When B$_\text{i}$ (q = 0) in rhombohedral Mg$_4$Zn$_3$ (R$\bar{3}$) (28-atom simulation cell) is calculated with r2SCAN+rVV10, the density of states within about 0.4 eV of the Fermi energy is 0.296 states/eV per atom.